Compound; Space group; Case; Method; Remark; Computed Kane energy parameter of the lowest vertical band-to-band transition [eV]
DyHS; P63/mmc, no. 194; -; r2SCAN+rVV10; 4f levels left out; 0.02
B4WY; Pbam, no. 55; gap: HSE06, wavelength: 285, thickness: 500; r²SCAN; -; 0.30
MgZnAl2Sb2Te2; P21; gap: HSE06, wavelength: 633, thickness: 500; r²SCAN; -; 4.21
S6Se7Si3Te3W5; Pm, no. 6; gap: HSE06, wavelength: 589, thickness: 500; r2SCAN+rVV10; -; 0.90
Cu2O6Sr3; Cmmm, no. 65; -; r²SCAN; -; 0.00
B3KS5; P1, no. 1; gap: G0W0, wavelength: 589, thickness: 500; r2SCAN+rVV10; -; 0.96
Zn8Si18O41(BO3)2; C2; gap: HSE06, wavelength: 355, thickness: 500; r²SCAN; -; 0.95
Tl4BaS7; Pmn21; -; r2SCAN+rVV10; -; 1.61
wulfenite (MoO4Pb); -; -; r²SCAN; -; 2.29
B-V2O5; C2/c; gap: HSE06, wavelength: 248, thickness: 500; r2SCAN+U; -; 0.09
Cu2S4SiSn; P3121, no. 152; gap: HSE06, wavelength: 589, thickness: 500; r²SCAN; -; 0.03
O15Zr8; P1, no. 1; -; r²SCAN; -; 0.03